Computed values

Q: What does GGA-PBEsol give for the (100) surface of HfZr2Ti3N6 (C2/m) (14.0 Å film)?
A: The electron work function is 3.0 eV.

Task: estimate the PBE+D3(BJ) result for a sheet of GeP (C2/m) (2 layers).
Answer: CBM effective mass 0.33 m_0

Task: estimate the EAM (force field) result for the (110) surface plane of Fe$_{2}$CuNi (P4/mmm) (5.4 Å thick layer).
Answer: specific surface energy 1.6 J m-2

Q: What does GGA-PBE give for WMoC (P2$_{1}$/c)?
A: The enthalpy of formation is -0.1 eV/atom.

Q: What does AM05 give for ordered Mg$_{0.5}$Zn$_{0.5}$Se (P3m1)?
A: The volume is 25 Å³/atom.

Task: estimate the WC result for NaBiS2 (R-3m) (remark: doubtful: it includes the strain energy of another functional's geometry).
Answer: enthalpy of formation -0.8 eV/atom

Task: estimate the MACE-MPA-0+D3(BJ) (machine-learned potential) result for InAl$_{2}$GaO$_{6}$ (R3).
Answer: G$_{H}$ 100.9 GPa, Young's modulus (Voigt–Reuss–Hill average) 260.3 GPa, C$_{11}$ 373.6 GPa, C$_{12}$ 163.7 GPa, C$_{13}$ 118.3 GPa and C$_{33}$ 325.1 GPa

Q: What does GGA-PBEsol give for the (11-20) surface plane of InAlSbAs (P3m1) (19.7 Å thick layer) (remark: doubtful: it includes the strain energy of another functional's geometry)?
A: The specific surface energy is 0.5 J m-2.